Calculated properties

With B3LYP-D4/C-PCM, we obtain for the aqueous cleavage of the Ge-Cl bond of Ge(OH)3-Cl by HF (3 further explicit waters, etchant at 1 mol/L, associative path) (remark: this method missed its lab check) a G(top) − G(bottom) at 25 °C for the two points that set the ωB97M-V barrier of 32.3 kJ mol⁻¹.
Calculations on water attack facilitated by HF(aq) on the SiN_x model cluster Si(OH)3-NHSiH3 with rupture of the Si–N bond (3 further explicit waters, etchant at 1 mol/L, associative path) with B3LYP-D4/C-PCM (remark: this method missed its lab check; ωB97M-V's Si-N barriers are far below those from measured etch rates) yield a G(top) − G(bottom) at 25 °C for the two points that set the ωB97M-V barrier of 41.7 kJ mol⁻¹.
Calculations on In-O bond breaking by HF2⁻(aq) in In2O3 modeled as an InF2(H2O)-OIn(OH)2(H2O) cluster (3 further explicit waters, etchant at 1 mol/L, a path on which the metal first binds the new group) with B3LYP-D4/C-PCM (remark: this method missed its lab check; the metal has fewer neighbors than in many solids, so may react far more easily than its film; the metal may hold too few waters; ωB97M-V's barriers on metals are below measured ones; forms with a further bridge, which can be much lower, were left out) yield a G(top) − G(bottom) at 25 °C for the two points that set the ωB97M-V barrier of 49.5 kJ mol⁻¹.
Calculations on the aqueous cleavage of the Si-N bond of Si(NH2)3-NHSiH3 (a cluster model of silicon nitride) by NH2OH (by its O) (3 further explicit waters, etchant at 1 mol/L, associative path) with B3LYP-D4/C-PCM (remark: this method missed its lab check; ωB97M-V's Si-N barriers are far below those from measured etch rates) yield a G(top) − G(bottom) at 25 °C for the two points that set the ωB97M-V barrier of 69.1 kJ mol⁻¹.